gaseous WSCl2, name: dichlorosulfidotungsten by binary-encounter-Bethe (BEB) theory on G0W0 levels//ωB97X-D3(BJ) (remark: not checked against measurements; a ground state's spin is unsure) → electron-impact TICS at 70 eV 15.8 Å², electron-impact TICS at 100 eV 15.0 Å², electron-impact TICS at 200 eV 11.5 Å², electron-impact TICS at 500 eV 6.55 Å², electron-impact TICS at 1000 eV 3.92 Å²
gaseous BMeI2, name: diiodo(methyl)borane by binary-encounter-Bethe (BEB) theory on G0W0 levels//ωB97X-D3(BJ) (remark: not checked against measurements) → electron-impact TICS at 70 eV 15.9 Å², electron-impact TICS at 100 eV 14.6 Å², electron-impact TICS at 200 eV 10.7 Å², electron-impact TICS at 500 eV 5.95 Å², electron-impact TICS at 1000 eV 3.52 Å²
gaseous SiPh(OMe)3, name: trimethoxy(phenyl)silane by binary-encounter-Bethe (BEB) theory on G0W0 levels//ωB97X-D3(BJ) (remark: not checked against measurements) → electron-impact TICS at 70 eV 31.0 Å², electron-impact TICS at 100 eV 30.4 Å², electron-impact TICS at 200 eV 24.4 Å², electron-impact TICS at 500 eV 14.5 Å², electron-impact TICS at 1000 eV 8.82 Å²
gaseous GeMe2Cl, name: chlorodimethylgermanium by binary-encounter-Bethe (BEB) theory on G0W0 levels//ωB97X-D3(BJ) (remark: not checked against measurements) → electron-impact TICS at 70 eV 13.7 Å², electron-impact TICS at 100 eV 13.0 Å², electron-impact TICS at 200 eV 9.88 Å², electron-impact TICS at 500 eV 5.59 Å², electron-impact TICS at 1000 eV 3.34 Å²
gaseous PtBr(CO), name: bromo(carbonyl)platinum by binary-encounter-Bethe (BEB) theory on G0W0 levels//ωB97X-D3(BJ) (remark: not checked against measurements) → electron-impact TICS at 70 eV 13.8 Å², electron-impact TICS at 100 eV 13.4 Å², electron-impact TICS at 200 eV 10.7 Å², electron-impact TICS at 500 eV 6.35 Å², electron-impact TICS at 1000 eV 3.87 Å²
gaseous Co(SiCl3)(CO)2, name: dicarbonyl(trichlorosilyl)cobalt by binary-encounter-Bethe (BEB) theory on G0W0 levels//ωB97X-D3(BJ) (remark: not checked against measurements; a ground state's spin is unsure) → electron-impact TICS at 70 eV 22.0 Å², electron-impact TICS at 100 eV 22.0 Å², electron-impact TICS at 200 eV 18.3 Å², electron-impact TICS at 500 eV 11.2 Å², electron-impact TICS at 1000 eV 6.97 Å²
gaseous WCl5(NMe3), name: pentachloro(trimethylamine)tungsten by binary-encounter-Bethe (BEB) theory on G0W0 levels//ωB97X-D3(BJ) (remark: not checked against measurements) → electron-impact TICS at 70 eV 34.2 Å², electron-impact TICS at 100 eV 32.9 Å², electron-impact TICS at 200 eV 25.5 Å², electron-impact TICS at 500 eV 14.7 Å², electron-impact TICS at 1000 eV 8.84 Å²
gaseous LaCp2Br, name: bromobis(cyclopentadienyl)lanthanum by binary-encounter-Bethe (BEB) theory on Hartree-Fock orbitals with an ωB97M-V threshold (remark: not checked against measurements) → electron-impact TICS at 70 eV 30.2 Å², electron-impact TICS at 100 eV 29.1 Å², electron-impact TICS at 200 eV 22.7 Å², electron-impact TICS at 500 eV 13.1 Å², electron-impact TICS at 1000 eV 7.91 Å²
gaseous SiH(NH2)3, name: triaminosilane by binary-encounter-Bethe (BEB) theory on G0W0 levels//ωB97X-D3(BJ) (remark: not checked against measurements) → electron-impact TICS at 70 eV 12.0 Å², electron-impact TICS at 100 eV 11.7 Å², electron-impact TICS at 200 eV 9.28 Å², electron-impact TICS at 500 eV 5.43 Å², electron-impact TICS at 1000 eV 3.29 Å²
gaseous InMe2(vinyl), name: dimethyl(vinyl)indium by binary-encounter-Bethe (BEB) theory on G0W0 levels//ωB97X-D3(BJ) (remark: not checked against measurements) → electron-impact TICS at 70 eV 16.7 Å², electron-impact TICS at 100 eV 16.1 Å², electron-impact TICS at 200 eV 12.8 Å², electron-impact TICS at 500 eV 7.63 Å², electron-impact TICS at 1000 eV 4.66 Å²
gaseous SbH2(OtBu), name: (tert-butoxo)dihydridoantimony by binary-encounter-Bethe (BEB) theory on Hartree-Fock orbitals with an ωB97M-V threshold (remark: not checked against measurements) → electron-impact TICS at 70 eV 16.8 Å², electron-impact TICS at 100 eV 16.3 Å², electron-impact TICS at 200 eV 12.8 Å², electron-impact TICS at 500 eV 7.47 Å², electron-impact TICS at 1000 eV 4.51 Å²
gaseous Zr(NCO)(NMe2)3, name: tris(dimethylamido)(isocyanato)zirconium by binary-encounter-Bethe (BEB) theory on G0W0 levels//ωB97X-D3(BJ) (remark: not checked against measurements) → electron-impact TICS at 70 eV 35.4 Å², electron-impact TICS at 100 eV 34.7 Å², electron-impact TICS at 200 eV 27.8 Å², electron-impact TICS at 500 eV 16.4 Å², electron-impact TICS at 1000 eV 9.97 Å²
gaseous SiCl3(hmds), name: (bis(trimethylsilyl)amino)trichlorosilane by binary-encounter-Bethe (BEB) theory on Hartree-Fock orbitals with an ωB97M-V threshold (remark: not checked against measurements) → electron-impact TICS at 70 eV 35.6 Å², electron-impact TICS at 100 eV 34.4 Å², electron-impact TICS at 200 eV 26.9 Å², electron-impact TICS at 500 eV 15.6 Å², electron-impact TICS at 1000 eV 9.37 Å²
gaseous YH2(OH), name: dihydrido(hydroxo)yttrium by binary-encounter-Bethe (BEB) theory on G0W0 levels//ωB97X-D3(BJ) (remark: not checked against measurements) → electron-impact TICS at 70 eV 8.24 Å², electron-impact TICS at 100 eV 7.86 Å², electron-impact TICS at 200 eV 6.14 Å², electron-impact TICS at 500 eV 3.59 Å², electron-impact TICS at 1000 eV 2.18 Å²
gaseous HfF2Cl, name: chlorodifluorohafnium by binary-encounter-Bethe (BEB) theory on G0W0 levels//ωB97X-D3(BJ) (remark: not checked against measurements) → electron-impact TICS at 70 eV 9.65 Å², electron-impact TICS at 100 eV 9.66 Å², electron-impact TICS at 200 eV 8.07 Å², electron-impact TICS at 500 eV 4.97 Å², electron-impact TICS at 1000 eV 3.08 Å²
gaseous Ge(OH)(acac), name: (acetylacetonato)(hydroxo)germanium by binary-encounter-Bethe (BEB) theory on G0W0 levels//ωB97X-D3(BJ) (remark: not checked against measurements) → electron-impact TICS at 70 eV 21.0 Å², electron-impact TICS at 100 eV 20.7 Å², electron-impact TICS at 200 eV 16.8 Å², electron-impact TICS at 500 eV 10.0 Å², electron-impact TICS at 1000 eV 6.10 Å²